Mg3SnSTe2Se (space group Cm) | MN15 (remark: doubtful: it includes the strain energy of another functional's geometry) | Mg3SnSSe3–Mg3SnSTe3 mixing energy (Cm endmembers as reference): 17.35 meV/atom